Crystal, Symmetry, Case, Method, Remark, Result
"Rh_2/θ-TaN(0001):NH (1 ML, on the next N sites)", -, lowest flat-lying form, GGA-PBEsol, an idealized termination; the flat form isn't level, net Bader charge on the cluster 0.26 e; adhesion energy against the free cluster frozen in this shape (positive if bound) 2.57 eV
reaction of the OH⁻ anion with SiF₃–OSiH₃ (model compound for SiO₂) that cleaves the Si–O linkage in water, -, "4 further explicit waters, etchant at 1 mol/L, associative path", LC-ωPBE-D3(BJ)/SMD//B3LYP-D4, "this method missed its lab check; no saddle was found, so a constrained structure stands in for it; in ωB97M-V/SMD it lies below a neighboring minimum, so is no barrier from that side", "Gibbs energy of the first transition state relative to the separated reactants (Si-O forms and H transfer, 25 °C) 32.4 kJ/mol"
Ge, -, "Bi on a lattice site neighboring a single vacancy (BiGe–VGe), at the measured lattice, charge 0, spin 1/2, about Cs symmetry, nucleus: Ge with 3 Ge at 2.47 to 2.50 Å, with the most spin, mean of 2 alike", HSE, probably depends on the cell's size; sensitive to the k-mesh, net spin on the atom (in its Voronoi cell) 0.197 electrons; net s spin on the atom (in its PAW sphere) 0.030 electrons; net p spin on the atom (in its PAW sphere) 0.088 electrons
a shorted capacitor of polar (Pca21) Hf0.5Zr0.5O2 (001) between Ti-ended TiN(111) electrodes, -, "8 cation planes thick, ordered alloy, rock-salt TiN strained to fit the film, abrupt single-domain model, polarization counted from cubic fluorite, with Pt in place of the metal of the electrode's first plane at its top interface", LDA on r²SCAN+rVV10 geometries, "not checked against measurements; an electrode reconstructed; such voltages were far off in lab checks, mostly with the wrong sign", "built-in voltage (top electron barrier minus bottom, at zero displacement field) 1.78 V"
uncovered InAs(110), -, "band of the umbrella of CH3 bonded to Si (3 modes per cell) at the reacting site after the step SiMe3(NMe2) → SiMe3* + NMe2*, 1.6 nm² cell", rev-vdW-DF2, the product may have lower forms, harmonic wavenumber (intensity-weighted mean) 1215 cm-1
amorphous InGaZnO_x (In/Ga/Zn molar ratio 3/2/1), -, "Zn atom (bonded to 5 O; 3.92 Å from the defect) at an O vacancy (charge 0; the missing O was bonded to 1 In, 2 Ga and 1 Zn; nearest metals Ga at 1.8 Å, In at 1.8 Å, Zn at 2.5 Å, Ga at 2.5 Å and Ga at 3.5 Å)", HSE06 on r²SCAN geometries, such values missed their lab check; a learned potential made the glass, quadrupole coupling C_Q of ⁶⁷Zn 11.4 MHz
alpha-GaN, -, "Tc on Ga's site, charge +2, spin 1, about C3v symmetry, nucleus: Ga with 4 N at 1.94 to 1.95 Å, 5.24 Å from the atom with the most spin", r²SCAN on HSE06 geometries, -, quadrupole coupling eQVzz/h of ⁶⁹Ga -1.78 MHz; net spin on the atom (in its Voronoi cell) 0.000 electrons
GaSb, -, "Cu interstitial migration, path: the lowest for long-range travel, charge +1", r²SCAN, not checked against measurements, migration barrier 0.23 eV
oxygen vacancy (V_O) in amorphous tin zinc oxide with Sn:Zn = 1:1, -, -, DD-PBE0, "a learned potential made the glass; not checked against measurements; some of its traps are shallow in r2SCAN, and may ionise in a larger cell", "standard deviation over sites of the transition level (+2/0) 0.39 eV; standard deviation over sites of the transition level (+2/0, after any downhill hop at each charge) 0.32 eV; standard deviation over sites of the transition level (+2/0, with both charges kept at one site) 0.26 eV"
α-Ga₂O₃, -, "substitutional Cl impurity at the O site (ClO), charge +1, no free-carrier scattering, 1e20 defects/cm³", r²SCAN + T-matrix and Boltzmann transport, this method missed its lab check on dopants that give free carriers; the defect's scattering is probably a little low, lattice thermal conductivity at 300 K (perpendicular to c) 14.6 W/(m K); lattice thermal conductivity at 300 K (along c) 15.4 W/(m K)
Ni(Me-amd)2 adsorbed on Ni/Si-terminated NiSi(010) (axes b < a < c), -, "Me-amd: N,N'-dimethylacetamidinate", rev-vdW-DF2, "the surface itself rearranges; some starts fell apart, so it may be short-lived", shortest bond from adsorbate Ni to surface Si 2.20 Å; shortest bond from adsorbate Ni to surface Ni 2.49 Å; shortest bond from adsorbate N to surface Si 1.83 Å; shortest bond from adsorbate N to surface Ni 2.03 Å; longest Ni-N bond length within the adsorbate 2.21 Å; longest C-N bond length within the adsorbate 1.48 Å
SiBr₃I + HI → SiBr₂I₂ + HBr (gas-phase protonolysis), -, -, r²SCAN-D4//ωB97X-D3(BJ), -, reaction enthalpy at 298 K 11.0 kJ/mol
monoclinic HfO2, P21/c, "vanadium (V, which isn't a vacancy) on Hf's site, charge -1, spin 1, about C1 symmetry, nucleus: O with 3 Hf at 2.12 to 2.21 Å and 1 V at 2.18 Å, 2.18 Å from the atom with the most spin", DD-PBE0 on HSE06 geometries, -, isotropic ¹⁷O hyperfine coupling a 2.12 MHz; axial ¹⁷O hyperfine coupling b (A∥ = a + 2b) 0.98 MHz; quadrupole coupling eQVzz/h of ¹⁷O -1.00 MHz; net spin on the atom (in its Voronoi cell) 0.014 electrons
a single Cr adatom on Pd(100), -, -, transition-state theory on PBEsol, the same calculation in r2SCAN+rVV10 missed its lab check on barriers, rate per path of hopping in the easiest direction (25 °C) 0.0051 s⁻¹; rate per path of hopping in the easiest direction (100 °C) 5.1 s⁻¹; rate per path of hopping in the easiest direction (250 °C) 13000 s⁻¹; rate per path of hopping in the easiest direction (400 °C) 1.1e+06 s⁻¹
fluorinated rutile SnO₂(110) surface with F coverage of 9.3 nm⁻², -, "reaction Sn(NH2)* + 3 F* → Sn vacancy + SnF3(NH2)(g) at a top Sn atom (originally bonded to 5 O and 1 F), 1.29 nm² cell", r²SCAN+rVV10, not checked against measurements; a state may be metastable; sensitive to the slab's thickness, desorption energy of the etch product 5.93 eV
wurtzite-type AlN with beryllium substituted on 16.7% and zirconium on 16.7% of the cation sites, -, "stress-free, one quasi-random Al32Be8Zr8N48 cell, uniform polarization reversal through the layered hexagonal structure", r²SCAN+rVV10, this method missed its lab check; real films switch at far lower fields, intrinsic coercive field from the path's steepest slope (forward) 19.2 MV/cm; intrinsic coercive field from the path's steepest slope (backward) 18.8 MV/cm
a-GaZnO (Ga:Zn = 5:1), -, "Ga atom (bonded to 4 O and 1 H; to 5 O without the defect; 1.79 Å from the defect) at an O vacancy holding two H (charge +2; as one H on metal and a hydroxyl; the missing O was bonded to 3 Ga; nearest metals Ga at 1.9 Å, Ga at 2.0 Å, Ga at 2.1 Å, Zn at 3.0 Å and Ga at 3.1 Å)", LAK on r²SCAN geometries, "such values missed their lab check; a learned potential made the glass; the sign means little, as η is near 1", quadrupole coupling C_Q of ⁷¹Ga -32.7 MHz
transition state for the gas-phase protolysis reaction B(CH₃)₂(OH) + H₂O → B(CH₃)(OH)₂ + CH₄, -, singlet path, ωB97X-D3(BJ), -, B-C distance (breaking bond) 1.83 Å; B-C Mayer bond order (breaking bond) 0.71; H-O distance (breaking bond) 1.22 Å; H-O Mayer bond order (breaking bond) 0.47; B-O distance (forming bond) 1.61 Å; B-O Mayer bond order (forming bond) 0.75
bare Rh(111), -, "band of the antisymmetric deformation of CH3 bonded to Al and Rh (the lower in wavenumber of 2 such; one mode per cell) at the reacting site before the step Cl* + AlMe2* → AlMe2Cl (earlier: AlMe2Cl monomer dissociates at its bond to Cl), 1.0 nm² cell", rev-vdW-DF2, such values missed their lab check in r2SCAN+rVV10, harmonic wavenumber 1362 cm-1
Pd_6 adsorbed on pristine CoSi₂(111) with an outermost Si-Co-Si trilayer, -, unreacted with the surface, r²SCAN+rVV10, "this method missed its lab check; a larger cell may hold a lower, longer shape; the flat form isn't level", energy of the heaped or upright form less the flat-lying form 0.85 eV
bare Ti(0001), -, "C atom (in C2H3O; bonded to O and C, and to 3 Ti of the surface) of reacted acetic acid (split into C2H3O (on Ti) and OH (on Ti)), coverage 0.84 per nm²", r²SCAN+rVV10, other products may be lower, bond length C-O 1.41 Å; bond length C-C 1.51 Å; shortest bond length C-Ti (to the surface) 2.15 Å; longest bond length C-Ti (to the surface) 2.22 Å; height above the adsorbate-free surface's top heavy atom 1.4 Å
aqueous cleavage of the Si-O bond of Si(C(CH3)3)(CH3)2-OSiH3 (a cluster model of a silylated oxide or low-k film) by HF with H3O⁺, -, "3 further explicit waters, etchant at 1 mol/L, its parts already together, direct path with no adduct", ωB97M-V/SMD//B3LYP-D4, this method missed its lab check, "Gibbs energy of the reactant complex relative to the separated reactants (25 °C) 21.1 kJ/mol; Gibbs energy of the transition state relative to the separated reactants (Si-F forms, Si-O breaks and 3 H transfers, 25 °C) 99.3 kJ/mol; Gibbs energy of the product complex relative to the separated reactants (25 °C) 8.7 kJ/mol"
Ti₂AlC, "P6₃/mmc, no. 194", substitutional Sc impurity at the Ti site (ScTi), PBEsol on r²SCAN geometries, not checked against measurements, solution energy (against bulk Sc and bulk Ti) 0.80 eV
Ti-O bond-breaking step in the wet etch of Ti(OH)₃-OSi(OH)₃ (cluster model of Ti silicate) by aqueous H₂O₂ (O-O bond retained), -, "3 further explicit waters, etchant at 1 mol/L, a path on which the metal first binds the new group", ωB97M-V/SMD//B3LYP-D4, "this method missed its lab check; the metal has fewer neighbors than in many solids, so may react far more easily than its film; the metal may hold too few waters; ωB97M-V's barriers on metals are below measured ones; forms with a further bridge, which can be much lower, were left out", gas-phase electronic part of the Gibbs energy barrier at 25 °C 63.2 kJ/mol; continuum solvation part of the Gibbs energy barrier at 25 °C -7.0 kJ/mol; zero-point part of the Gibbs energy barrier at 25 °C -13.9 kJ/mol; thermal enthalpy part of the Gibbs energy barrier at 25 °C -0.5 kJ/mol; entropic (-TΔS) part of the Gibbs energy barrier at 25 °C -0.2 kJ/mol
a single Au adatom on Al(110), -, -, transition-state theory on PBEsol with r²SCAN+rVV10's prefactor, the same calculation in r2SCAN+rVV10 missed its lab check on barriers, rate per path of hopping in the second easiest direction (25 °C) 4.7e-08 s⁻¹; rate per path of hopping in the second easiest direction (100 °C) 0.00044 s⁻¹; rate per path of hopping in the second easiest direction (250 °C) 15 s⁻¹; rate per path of hopping in the second easiest direction (400 °C) 4700 s⁻¹
CuBr (110) surface, -, "reaction Cu(CO)* + Br* → Cu vacancy + CuBr(CO)(g) at a top Cu atom (originally bonded to 3 Br), 1.78 nm² cell", r²SCAN+rVV10, "not checked against measurements; the whole slab distorted, so it may not be the real surface", desorption energy of the etch product 1.70 eV
the reaction 2 WOCl4(g) + 3 H2(g) → W(s) + WO2Cl2(g) + 6 HCl(g), -, -, optB88-vdW//rev-vdW-DF2, "this method missed its lab check, putting depositions too far uphill", electronic reaction energy 2.28 eV; reaction free energy with each gas at 1 bar (200 °C) 0.76 eV; reaction free energy with each gas at 1 bar (300 °C) 0.45 eV; reaction free energy with each gas at 1 bar (400 °C) 0.14 eV
"SiO₂(101)-supported Sb_6 (α-cristobalite phase, 2.4 –OSiMe3 and 2.4 –OH per nm² of surface)", -, "lowest form found, unreacted with the surface", r²SCAN+rVV10, this method missed its lab check; may include a change of the surface itself, binding energy per atom against free atoms (positive if bound) 2.32 eV; energy to split into adsorbed clusters of 4 and 2 atoms 1.28 eV; energy to split into adsorbed clusters of 3 and 3 atoms 2.60 eV
zinc-blende InP, F-43m, "C on P's site next to Cd on In's site, charge -1, C3v symmetry, local vibrational mode: the highest of 2, 2-fold degenerate", r²SCAN, a nearby empty level may soften the modes too much; may depend on the cell's size and k-points, harmonic wavenumber 531 cm-1; harmonic wavenumber (¹³C in place of ¹²C at the defect's C) 511 cm-1
Mo(110)/m-HfO₂(010)/Mo(110) stack with 5.6 extra O atoms per nm², -, "interstitial H (1.6 Å into the monoclinic HfO2(010) from the electrode's outer plane; nearest its centre are H at 0.0 Å, Mo at 1.8 Å and Hf at 2.0 Å) in a stack", PBEsol on r²SCAN geometries, atoms' shifts narrowly missed their lab check; one small model of the interface, "initial-state Mo 3d binding-energy shift caused by the defect (one atom 1.8 Å from the defect's centre) 0.01 eV; initial-state Hf 4f binding-energy shift caused by the defect (one atom 2.0 Å from the defect's centre) -0.29 eV; initial-state O 1s binding-energy shift caused by the defect (one atom 2.4 Å from the defect's centre) 0.02 eV; initial-state O 1s binding-energy shift caused by the defect (one atom 2.6 Å from the defect's centre, the lower in value of 2 sorts there) -0.16 eV; initial-state O 1s binding-energy shift caused by the defect (one atom 2.6 Å from the defect's centre, the higher in value of 2 sorts there) -0.10 eV; initial-state O 1s binding-energy shift caused by the defect (one atom 2.7 Å from the defect's centre, the lower in value of 2 sorts there) -0.17 eV"
the reaction SiH3N(CH3)2* → SiH2N(CH3)2* + H* on Si-terminated TaSi2(10-12) precovered with 7.9 Cl per nm², -, 1.53 nm² cell, r²SCAN+rVV10//rev-vdW-DF2, "the same calculation in rev-vdW-DF2 missed its lab check on clean surfaces' barriers; the surface itself rearranges; the layer rearranges into a higher form than its reference, and a lower one may exist; an adsorbed state may be short-lived; it may split as it lands; the layer has a lower arrangement that the search missed; may include a further rebuilding of the surface", activation barrier from the adsorbed reactant 0.05 eV
antipolar Pbca-HfO₂ with 6.25% of the host cations replaced by lanthanum and 1.56% of the oxygen sites left vacant to compensate, -, "clamped to the polar phase's (001) plane at -1% biaxial strain, in its own lowest orientation, one quasi-random Hf30La2O63 cell", r²SCAN+rVV10, -, mean Bader charge of La 2.13 e; mean Bader charge of Hf 2.72 e; mean Bader charge of O -1.36 e